First-principles data

Calculations on YMg2Cu9 (P63/mmc) (DFT-r2SCAN optimised crystal structure) with LAK + Boltzmann transport with a constant mean free path (remark: not checked against measurements) yield a transverse orbital magnetoresistance Δρ/ρ (averaged over three axes, with field times mean free path at 100 T nm) of 11 %, a transverse orbital magnetoresistance Δρ/ρ (averaged over three axes, with field times mean free path at 1000 T nm) of 180 %, a longitudinal orbital magnetoresistance Δρ/ρ (averaged over three axes, with field times mean free path at 100 T nm) of 5.1 % and a longitudinal orbital magnetoresistance Δρ/ρ (averaged over three axes, with field times mean free path at 1000 T nm) of 55 %.